Computed values

Compound & Symmetry & Method & Sizes of the largest moments within atomic spheres (Ni) [μB] \\
\hline
NiNb$_2$O$_6$ & P1, No. 1 & HSE06 hybrid DFT & 1.71 \\